{"formula": "α-cristobalite GeO2", "sg": "P4_12_12, No. 92", "case": "(100)-plane biaxial strain: -0.5%", "xc": "PBEsol", "energy relative to the unstrained cell [meV/atom]": 0.114, "mean in-plane stress, positive in tension [GPa]": -0.246}
{"formula": "layered hexagonal MgMoN2", "case": "(10-10)-plane biaxial strain: +3%", "xc": "PBEsol", "energy relative to the unstrained cell [meV/atom]": 28.89, "mean in-plane stress, positive in tension [GPa]": 15.27}
{"formula": "tetragonal MgZn2S3", "sg": "I-4m2, No. 119", "case": "+0.75% shear, axes [001] and [110]", "xc": "MS0", "remark": "doubtful: the cell isn't fully relaxed", "energy relative to the unstrained cell [meV/atom]": 0.103, "shear stress [GPa]": 0.342}
{"formula": "γ-InSe", "case": "+3.38% shear, axes [1-100] and [11-20]", "xc": "vdW-DF2", "energy relative to the unstrained cell [meV/atom]": 2.108, "shear stress [GPa]": 0.588}
{"formula": "hexagonal GeSb4Te7", "sg": "P-3m1, No. 164", "case": "uniaxially strained by +1.5% along [11-20]", "xc": "r2SCAN+rVV10", "energy relative to the unstrained cell [meV/atom]": 1.341, "uniaxial stress, positive in tension [GPa]": 0.903}
{"formula": "tetragonal Al2BP2As", "sg": "I-4m2, No. 119", "case": "uniaxially strained by -1% along [100]", "xc": "PET-OMat-S (machine-learned potential)", "energy relative to the unstrained cell [meV/atom]": 0.801, "uniaxial stress, positive in tension [GPa]": -1.433}
{"formula": "rhombohedral Ga3Al2AsSb4", "sg": "R3m, No. 160", "case": "uniaxially strained by -2.4% along [0001]", "xc": "PET-MAD-S 1.6 (machine-learned potential)", "energy relative to the unstrained cell [meV/atom]": 4.998, "uniaxial stress, positive in tension [GPa]": -2.347}
{"formula": "Si7C", "sg": "Pmm2", "case": "+2.4% uniaxial strain along [010], other dimensions held", "xc": "SCAN", "energy relative to the unstrained cell [meV/atom]": 7.235, "uniaxial stress, positive in tension [GPa]": 5.526}
{"formula": "rhombohedral Ti2PtNiGe2", "sg": "R3m, No. 160", "case": "uniaxially strained by +1% along [0001]", "xc": "PBEsol", "energy relative to the unstrained cell [meV/atom]": 1.121, "uniaxial stress, positive in tension [GPa]": 2.243}
{"formula": "NbAs2", "sg": "C2/m", "case": "+0.5% biaxial strain in the (001) plane", "xc": "optPBE-vdW", "energy relative to the unstrained cell [meV/atom]": 0.675, "mean in-plane stress, positive in tension [GPa]": 1.306}
{"formula": "2H-WSe2", "sg": "P6_3/mmc, No. 194", "case": "uniaxially strained by -0.5% along [11-20]", "xc": "GFN1-xTB (tight binding)", "energy relative to the unstrained cell [meV/atom]": 0.263, "uniaxial stress, positive in tension [GPa]": -0.909}
{"formula": "scheelite LuNbO4", "case": "(001)-plane biaxial strain: +0.5%", "xc": "PET-MAD-S 1.6 (machine-learned potential)", "energy relative to the unstrained cell [meV/atom]": 0.634, "mean in-plane stress, positive in tension [GPa]": 1.698}
{"formula": "rhombohedral Y2LuAlO6", "sg": "R-3, No. 148", "case": "(10-10)-plane biaxial strain: -1%", "xc": "PBEsol", "energy relative to the unstrained cell [meV/atom]": 2.082, "mean in-plane stress, positive in tension [GPa]": -2.805}
{"formula": "Ruddlesden–Popper Sr3Ti2O7", "sg": "I4/mmm", "case": "-1.6% biaxial strain in the (001) plane", "xc": "r2SCAN", "energy relative to the unstrained cell [meV/atom]": 6.862, "mean in-plane stress, positive in tension [GPa]": -5.510}
{"formula": "rhombohedral LuScB2O6", "sg": "R-3, No. 148", "case": "uniaxially strained by -0.5% along [0001]", "xc": "PET-OMat-S (machine-learned potential)", "energy relative to the unstrained cell [meV/atom]": 0.119, "uniaxial stress, positive in tension [GPa]": -0.686}
{"formula": "trigonal MgHg2Zn3Te6", "sg": "P3m1, No. 156", "case": "uniaxially strained by -3.6% along [0001]", "xc": "PBEsol", "energy relative to the unstrained cell [meV/atom]": 8.624, "uniaxial stress, positive in tension [GPa]": -2.435}